Calculated properties

Al2UO6 [C2/m] was studied in DFT-r2SCAN, where its r2SCAN gap without the coupling equals 1.93 eV.
Within DFT-r2SCAN, monoclinic C7H12CuN5S3 [P21/m] is found to have a r2SCAN gap without the coupling of 3.32 eV.
monoclinic C14H16Ag2F6N6O8S2 [C2/m] was studied in DFT-r2SCAN, where its r2SCAN gap without the coupling equals 1.72 eV.
tetragonal Na2HgGeS4 [I-4] was studied in DFT-r2SCAN, where its r2SCAN gap without the coupling equals 2.37 eV.
Within DFT-r2SCAN, rhombohedral Pb2BiTaO6 [R-3] is found to have a r2SCAN gap without the coupling of 2.25 eV.
triclinic C19H14NOPS [P-1] was studied in DFT-r2SCAN, where its r2SCAN gap without the coupling equals 3.37 eV.
tetragonal Sr2BiNbO6 [P4mm] was studied in DFT-r2SCAN, where its r2SCAN gap without the coupling equals 2.48 eV.
Within DFT-r2SCAN, monoclinic Ge2Br3Cl [C2/m] is found to have a r2SCAN gap without the coupling of 2.46 eV.
Cs2PdPo2 [Immm] was studied in DFT-r2SCAN, where its r2SCAN gap without the coupling equals 0.62 eV.
rhombohedral GeAs2Te4 [R-3m] was studied in DFT-r2SCAN, where its r2SCAN gap without the coupling equals 0.26 eV.
NaSbO2 [C2/c] was studied in DFT-r2SCAN, where its r2SCAN gap without the coupling equals 1.79 eV.
CsB9H14 [P-1] was studied in DFT-r2SCAN, where its r2SCAN gap without the coupling equals 4.06 eV.
Within DFT-r2SCAN, triclinic C22H44N2O4 [P-1] is found to have a r2SCAN gap without the coupling of 5.84 eV.
Within DFT-r2SCAN, RbBiIn2Br6 [R3] is found to have a r2SCAN gap without the coupling of 2.73 eV.
Within DFT-r2SCAN, orthorhombic BiNbO4 [Cmc21] is found to have a r2SCAN gap without the coupling of 2.76 eV. Experiment gives BiNbO4 (phase not stated) a band gap of 2.6 eV.
cubic Ba2ScAsO6 [Fm-3m] was studied in DFT-r2SCAN, where its r2SCAN gap without the coupling equals 3.43 eV.
Within DFT-r2SCAN, monoclinic Rb2KPaO4 [P2/m] is found to have a r2SCAN gap without the coupling of 3.35 eV.
Within DFT-r2SCAN, monoclinic LiTlPbCl4 [P21/m] is found to have a r2SCAN gap without the coupling of 3.97 eV.